Q: What does r²SCAN+rVV10 with HSE06 band edges give for the 2D heterostructure MoSSe/Mo$_{0.5}$W$_{0.5}$Se$_2$?
A: The CBM of MoSSe relative to Mo$_{0.5}$W$_{0.5}$Se$_2$ is 0.0177 eV.

Task: estimate the r²SCAN+rVV10 with HSE06 band edges result for ZrSSe on SiH (remark: unreliable, as it has next to no gap).
Answer: CBM of ZrSSe relative to SiH -2.29 eV

Task: estimate the r²SCAN+rVV10 with HSE06 band edges result for the 2D heterostructure ZrSSe/PdSe$_2$.
Answer: CBM of ZrSSe relative to PdSe$_2$ -1.14 eV

Q: What does r²SCAN+rVV10 with HSE06 band edges give for the 2D heterostructure SiH/HfNCl?
A: The CBM of SiH relative to HfNCl is 1.44 eV.

Task: estimate the r²SCAN+rVV10 with HSE06 band edges result for SiH on BiOI.
Answer: CBM of SiH relative to BiOI 2.13 eV

Q: What does r²SCAN+rVV10 with HSE06 band edges give for PtSeS on PtTeS?
A: The CBM of PtSeS relative to PtTeS is 0.595 eV.

Task: estimate the r²SCAN+rVV10 with HSE06 band edges result for the 2D heterostructure ZrSSe/PdS$_2$.
Answer: CBM of ZrSSe relative to PdS$_2$ -0.901 eV

Task: estimate the r²SCAN+rVV10 with HSE06 band edges result for the 2D heterostructure WSe$_2$/ZrS$_2$.
Answer: CBM of WSe$_2$ relative to ZrS$_2$ 1.43 eV